Compound  Space group  Case  Theory  Remark  E − E(P4/mmm order, 33% unlike pairs) [meV/atom]
BaHf₂O₆Sr  #123  P4/mmm order with 67% unlike pairs  PET-MAD-S 1.6 (machine-learned potential)  -  2.581
Ba2FeNbO6  P4/mmm  P4/mmm order with 67% unlike pairs  LDA+U  doubtful: it includes the strain energy of another functional's geometry  -17.05
Hf₂RhV  #123  P4/mmm order with 67% unlike pairs  MACE-MPA-0 (machine-learned potential)  -  27.08
Al₂CoRu  #141  -  PBE  doubtful: it includes the strain energy of another functional's geometry  -8.018